Computed values

At the r2SCAN meta-GGA level, ZrGeO4 (P4/nbm) shows a crystallographic density D_x of 6.089 g/cm3, an average nearest-neighbour interatomic distance of 1.857 Å, a unit-cell parameter a of 5.138 Å, a unit-cell parameter c of 4.707 Å and an average Zr-site bond length (6 nearest neighbors) of 2.211 Å.

Experimentally, unstrained CoSi2 (cubic, Fm-3m) has a density of 5 g/cm³. At the GGA-PBEsol level, fluorite-type CoSi₂ (-1.5% isotropic strain within the (001) plane) shows a crystallographic density D_x of 5.114 g/cm3, an average nearest-neighbour interatomic distance of 2.299 Å, a smallest first-neighbour distance of silicon of 2.299 Å, a longest Si–neighbour distance in the first coordination sphere of 2.299 Å and a (001) out-of-plane strain of 1.954 %.

According to r2SCAN+D3(BJ), ScB₅N₆ (P6̄2m) has a crystallographic density D_x of 2.677 g/cm3, an average nearest-neighbour interatomic distance of 1.504 Å, a unit-cell parameter a of 4.613 Å, a unit-cell parameter c of 6.161 Å and an average Sc-site bond length (3 nearest neighbors) of 1.951 Å.

At the PBE+D3(BJ) level, Zr₂CS₂ (I4/mmm) shows a crystallographic density D_x of 4.338 g/cm3, an average nearest-neighbour interatomic distance of 2.393 Å, a unit-cell parameter a of 4.386 Å, a unit-cell parameter c of 10.29 Å and an average Zr-site bond length (2 nearest neighbors) of 2.193 Å.

According to GGA-PBEsol, In2AlN3 (Immm) has a crystallographic density D_x of 7.355 g/cm3, an average nearest-neighbour interatomic distance of 2.167 Å, a unit-cell parameter a of 3.134 Å, a b lattice parameter of 4.516 Å, a unit-cell parameter c of 9.527 Å and an average In-site bond length (6 nearest neighbors) of 2.287 Å.

According to GGA-PBEsol, CsFe₂SiAs (I4mm) (alternating spin-up and spin-down (100) planes) has a crystallographic density D_x of 5.219 g/cm3 and an average nearest-neighbour interatomic distance of 2.534 Å.

According to GGA-PBEsol, Pb₃SiS (P3m1) (external pressure of 2 GPa) has a crystallographic density D_x of 8.787 g/cm3, an average nearest-neighbour interatomic distance of 2.802 Å and a d_avg (Pb site to first-shell neighbours) of 3.341 Å.

According to GGA-PBEsol, MnRuPtNi₅ (Immm) has a crystallographic density D_x of 11.39 g/cm3, an average nearest-neighbour interatomic distance of 2.505 Å, a unit-cell parameter a of 7.165 Å, a b lattice parameter of 7.212 Å, a unit-cell parameter c of 7.277 Å and an average Ru-site bond length (12 nearest neighbors) of 2.552 Å.

At the GGA-PBEsol level, ThCo₂Sn₂ (P4/nmm) (alternating spin-up and spin-down (100) planes) shows a crystallographic density D_x of 10.28 g/cm3 and an average nearest-neighbour interatomic distance of 2.633 Å.

At the GGA-PBEsol level, CSi3 (P3m1) shows a crystallographic density D_x of 2.761 g/cm3, an average nearest-neighbour interatomic distance of 2.019 Å, a unit-cell parameter a of 3.367 Å, a unit-cell parameter c of 5.896 Å and an average C-site bond length (4 nearest neighbors) of 1.990 Å.

According to GGA-PBEsol, Co₂ZnSn (P4/mmm) (alternating spin-up and spin-down (110) planes) has a crystallographic density D_x of 9.672 g/cm3 and an average nearest-neighbour interatomic distance of 2.549 Å.

At the GGA-PBEsol level, ordered Hf₀.₅Ti₀.₅Se₂ (Pc) shows a crystallographic density D_x of 6.884 g/cm3, an average nearest-neighbour interatomic distance of 2.498 Å, a unit-cell parameter a of 6.403 Å, a b lattice parameter of 6.037 Å, a unit-cell parameter c of 6.837 Å and a conventional unit cell angle β of 98.15 degrees.

According to DFT-LDA, Ca₂ScTaO₆ (P4/mmm) has a crystallographic density D_x of 5.342 g/cm3, an average nearest-neighbour interatomic distance of 2.086 Å, a unit-cell parameter a of 3.955 Å, a unit-cell parameter c of 7.992 Å and an average Ca-site bond length (12 nearest neighbors) of 2.823 Å.

At the GGA-PBE level, Al₄TaC₄ (P3̄m1) shows a crystallographic density D_x of 5.403 g/cm3, an average nearest-neighbour interatomic distance of 2.022 Å, a unit-cell parameter a of 3.309 Å, a unit-cell parameter c of 21.84 Å and an average Ta-site bond length (6 nearest neighbors) of 2.306 Å.

As measured, HgBr (I4/mmm) has a density of 7.51 g/cm³. According to PBE+D3(BJ), HgBr (I41/amd) (remark: doubtful) has a crystallographic density D_x of 7.714 g/cm3, an average nearest-neighbour interatomic distance of 2.823 Å, a unit-cell parameter a of 7.031 Å and an average Hg-site bond length (2 nearest neighbors) of 2.881 Å.

At the GGA-PBE level, Ga₄ISe₂S (Cm) (remark: doubtful) shows a crystallographic density D_x of 4.365 g/cm3, a unit-cell parameter c of 8.336 Å, a conventional unit cell angle β of 131.8 degrees and a d_avg (Ga site to first-shell neighbours) of 3.303 Å.